First-principles data

DFT-r2SCAN run on NbAlC (space group P4/nmm), (110) face, 11.1 Å thick film finished: work function Φ = 3.75 eV
DFT-PBEsol run on CoAuAgSn2 (space group P3m1), (11-20) face, 4.3 Å thick film (remark: doubtful: the cells may differ in a second way, such as a distortion that only some of them made, so their differences needn't come from the stated change) finished: work function Φ = 4.24 eV
TM run on GaGe2Bi (space group I-42d), (110) surface, 10.6 Å film finished: work function Φ = 4.24 eV
DFT-r2SCAN run on Pd2SnP (space group Pnma), (010) face, 9.2 Å thick film finished: work function Φ = 4.69 eV
DFT-HSE06 run on Co3AgCu2 (space group P3m1), (11-20) surface, 5.1 Å film (remark: doubtful: the run may have ended in a false, metastable or unconverged electronic or spin state) finished: work function Φ = 4.17 eV
HSE12s run on Sc4ZrNi5 (space group P4/mmm), (101) face, 6.1 Å thick film finished: work function Φ = 3.80 eV
DFT-PBEsol run on PdFeOTe (space group P4/nmm), (100) surface, 5.8 Å film finished: work function Φ = 4.53 eV
DFT-HSE06 run on Ti3GaO (space group Cmcm), (110) surface, 8.9 Å film finished: work function Φ = 3.55 eV
DFT-r2SCAN run on Ta2NbMo8 (space group C2/m), (100) face, 7.8 Å thick film finished: work function Φ = 4.08 eV
DFT-r2SCAN run on Hf2TiCrC4 (space group C2/m), (010) face, 6.3 Å thick film (remark: doubtful) finished: work function Φ = 3.52 eV
r²SCAN+D3(BJ) run on LaIrAl3 (space group I4mm), (100) face, 8.6 Å thick film finished: work function Φ = 3.86 eV
DFT-PBEsol run on Hf2ZrIn3 (space group Cmmm), (010) face, 13.1 Å thick film finished: work function Φ = 3.98 eV
BEEF-vdW run on KZrTe2, film with its surfaces parallel to the (11-20) planes, film thickness ~8 Å, plane indexed on the ordered lattice finished: work function Φ = 3.63 eV
LDA+SOC run on UCuGe (space group P-6m2), (11-20) surface, 4.1 Å film (remark: doubtful) finished: work function Φ = 4.52 eV
MS-PBEl run on CaGe2, film with its surfaces parallel to the (11-20) planes, roughly 10 angstroms thick finished: work function Φ = 3.54 eV
DFT-r2SCAN run on RuNi5Al6 (space group Cmmm), (010) surface, 12.3 Å film finished: work function Φ = 4.87 eV
DFT-r2SCAN run on Y5InAl4 (space group P4/mmm), (110) face, 10.1 Å thick film finished: work function Φ = 3.31 eV
vdW-DF-C09 run on Ca8PN4 (space group F-43m), (001) face, 5.2 Å thick film (remark: doubtful) finished: work function Φ = 0.85 eV
DFT-HSE06 run on Hf2MnRh (space group P4/mmm), (110) face, 11.2 Å thick film (remark: doubtful) finished: work function Φ = 4.09 eV
r²SCAN+SOC run on BaZrP2 (space group R-3m), (11-20) surface, 5.9 Å film finished: work function Φ = 3.39 eV
SOGGA run on YAu2In (space group P63/mmc), (10-10) surface, 12.2 Å film finished: work function Φ = 3.71 eV
DFT-PBEsol run on YRuZn2 (space group I4/mmm), (100) face, 4.0 Å thick film finished: work function Φ = 2.79 eV
PBEsol+SOC run on WCo (space group R-3m), (11-20) face, 5.4 Å thick film (remark: doubtful) finished: work function Φ = 4.33 eV
DFT-r2SCAN run on Ru2CoNiGe4 (space group Cm), (010) surface, 7.5 Å film finished: work function Φ = 4.75 eV